Compound; Space group; Method; Net moment [μB/atom]
K2Al2As2O7; P-3m1; r²SCAN+rVV10; 0.0